Simulation summary

We ran rev-vdW-DF2 on the O in-diffusion saddle point at the (10-11)-oriented Ru surface (between the most stable absorbed states of O at depths ≤ 2.15 Å and 2.15–4.3 Å, at 1.5 atoms/nm²) and found that its smaller of the two oxygen normal-mode frequencies transverse to the reaction path with the host immobilized is 591 1/cm and its ν⊥(O) (higher of two modes perpendicular to the path, fixed host) is 709 1/cm.